{"compound": "In9LaCa2", "space_group": "P4/mmm", "method": "r2SCAN", "a-axis length [Å]": 4.721, "unit-cell parameter c [Å]": 14.06}
{"compound": "Y5Ag", "space_group": "P4/mmm", "system": "Zr substituting for Y (site 1 of 3), 1 in 20", "method": "r2SCAN", "a-axis length [Å]": 3.565, "unit-cell parameter c [Å]": 14.05, "avg. dopant–NN distance (12 neighbors) [Å]": 3.504, "lattice volume change on a per-atom basis [%]": -1.771}
{"compound": "Hf5Al2N3", "space_group": "R-3m", "system": "Ga substituting for Al, 1 in 8", "method": "r2SCAN", "a-axis length [Å]": 3.177, "unit-cell parameter c [Å]": 50.72, "avg. dopant–NN distance (12 neighbors) [Å]": 3.042, "lattice volume change on a per-atom basis [%]": -0.163}
{"compound": "Cr4SbSe8", "space_group": "R-3m", "method": "PBEsol", "a-axis length [Å]": 7.146, "unit-cell parameter c [Å]": 19.78}
{"compound": "PdAu3Ag5Sn3", "space_group": "P3m1", "method": "r2SCAN", "a-axis length [Å]": 3.106, "unit-cell parameter c [Å]": 27.60}
{"compound": "Ta4C2SbAs", "space_group": "P-6m2", "system": "germanium substitutional on arsenic, site fraction 1/4", "method": "r2SCAN", "a-axis length [Å]": 3.346, "unit-cell parameter c [Å]": 12.35, "avg. dopant–NN distance (6 neighbors) [Å]": 2.656, "lattice volume change on a per-atom basis [%]": -0.125}
{"compound": "VSnPt2Se8", "space_group": "P2/m", "system": "Bi substituting for Sn, 1 in 4", "method": "r2SCAN+rVV10", "a-axis length [Å]": 6.549, "unit-cell parameter b [Å]": 3.719, "unit-cell parameter c [Å]": 10.89, "avg. dopant–NN distance (6 neighbors) [Å]": 2.843, "lattice volume change on a per-atom basis [%]": 0.980}
{"compound": "HfTiSe3Te", "space_group": "P21/m", "system": "In substituting for Ti, 1 in 4", "method": "r2SCAN+D3(BJ)", "a-axis length [Å]": 6.527, "unit-cell parameter b [Å]": 3.753, "unit-cell parameter c [Å]": 12.41, "avg. dopant–NN distance (6 neighbors) [Å]": 2.726, "lattice volume change on a per-atom basis [%]": 1.609}
{"compound": "MnMo4B2Si", "space_group": "Fmmm", "system": "iron substitutional on molybdenum, site fraction 1/16", "method": "PBEsol", "remark": "not the ground state", "a-axis length [Å]": 8.288, "unit-cell parameter b [Å]": 8.238, "unit-cell parameter c [Å]": 10.99, "avg. dopant–NN distance (3 neighbors) [Å]": 2.176, "lattice volume change on a per-atom basis [%]": -1.094}
{"compound": "Nb2MoSe2Te4", "space_group": "P3m1", "method": "r2SCAN+rVV10", "a-axis length [Å]": 3.538, "unit-cell parameter c [Å]": 21.33}
{"compound": "c-Zr3N4", "system": "lithium substitutional on zirconium, site fraction 1/12", "method": "r2SCAN", "a-axis length [Å]": 6.748, "avg. dopant–NN distance (8 neighbors) [Å]": 2.409, "lattice volume change on a per-atom basis [%]": -1.282}
{"compound": "Al2Ga3In2P7", "space_group": "R3m", "system": "thallium substitutional on indium (site 1 of 2), 16.7% Tl substitution", "method": "HSE06", "a-axis length [Å]": 3.955, "unit-cell parameter c [Å]": 68.03, "avg. dopant–NN distance (4 neighbors) [Å]": 2.537, "lattice volume change on a per-atom basis [%]": 0.240}
{"compound": "ordered Sn0.5Si0.125Ge0.375", "space_group": "Pm", "method": "r2SCAN", "a-axis length [Å]": 7.469, "unit-cell parameter b [Å]": 4.280, "unit-cell parameter c [Å]": 14.21}
{"compound": "ZrCuP2", "space_group": "P4/nmm", "system": "manganese substitutional on copper, site fraction 1/8", "method": "r2SCAN", "a-axis length [Å]": 3.599, "unit-cell parameter c [Å]": 9.341, "avg. dopant–NN distance (8 neighbors) [Å]": 2.494, "lattice volume change on a per-atom basis [%]": 0.333}
{"compound": "IrNi6Cu", "space_group": "P4/mmm", "system": "Co substituting for Ir, 1 in 4", "method": "r2SCAN", "a-axis length [Å]": 3.546, "unit-cell parameter c [Å]": 7.036, "avg. dopant–NN distance (12 neighbors) [Å]": 2.484, "lattice volume change on a per-atom basis [%]": -1.110}
{"compound": "chalcopyrite AlCuS2", "system": "palladium substitutional on aluminum, site fraction 1/8", "method": "r2SCAN", "a-axis length [Å]": 5.293, "unit-cell parameter c [Å]": 10.54, "avg. dopant–NN distance (4 neighbors) [Å]": 2.364, "lattice volume change on a per-atom basis [%]": 0.508}
{"compound": "Y4C2Te", "space_group": "R-3m", "method": "r2SCAN", "a-axis length [Å]": 3.752, "unit-cell parameter c [Å]": 39.84, "ρ [g/cm³]": 5.201, "mean NN distance [Å]": 2.607, "smallest interatomic separation [Å]": 2.509}
{"compound": "CdMgSeTe", "space_group": "I2_12_12_1", "system": "aluminum substitutional on magnesium, 10% Al substitution", "method": "r2SCAN", "a-axis length [Å]": 6.283, "unit-cell parameter b [Å]": 6.287, "unit-cell parameter c [Å]": 12.52, "avg. dopant–NN distance (4 neighbors) [Å]": 2.551, "lattice volume change on a per-atom basis [%]": 0.166}
{"compound": "PtGaGe", "space_group": "F-43m", "method": "r2SCAN", "a-axis length [Å]": 5.968, "ρ [g/cm³]": 10.54, "mean NN distance [Å]": 2.584, "smallest interatomic separation [Å]": 2.584}
{"compound": "Cu2Mg2Ca", "space_group": "I4/mmm", "method": "r2SCAN", "a-axis length [Å]": 4.192, "unit-cell parameter c [Å]": 11.63}
{"compound": "α′-Ag3In", "space_group": "Pm-3m", "system": "Mn substituting for In, 1 in 8", "method": "r2SCAN", "a-axis length [Å]": 4.173, "avg. dopant–NN distance (12 neighbors) [Å]": 2.917, "lattice volume change on a per-atom basis [%]": -0.842}
{"compound": "ordered In0.25Ga0.75As", "space_group": "Pmm2", "system": "germanium substitutional on indium, site fraction 1/4", "method": "r2SCAN", "a-axis length [Å]": 4.069, "unit-cell parameter b [Å]": 8.166, "unit-cell parameter c [Å]": 5.782, "avg. dopant–NN distance (4 neighbors) [Å]": 2.518, "lattice volume change on a per-atom basis [%]": -0.315}
{"compound": "Pd2NiGe4", "space_group": "R-3m", "method": "r2SCAN", "a-axis length [Å]": 3.861, "unit-cell parameter c [Å]": 26.67, "ρ [g/cm³]": 8.129, "mean NN distance [Å]": 2.484, "smallest interatomic separation [Å]": 2.451}
{"compound": "Hf2Ti3VN6", "space_group": "Pm", "system": "O substituting for N (next to 2 Hf, 2 Ti and 2 V), 1 in 12", "method": "r2SCAN", "a-axis length [Å]": 4.357, "unit-cell parameter b [Å]": 4.351, "unit-cell parameter c [Å]": 6.892, "avg. dopant–NN distance (6 neighbors) [Å]": 2.242, "lattice volume change on a per-atom basis [%]": 0.295}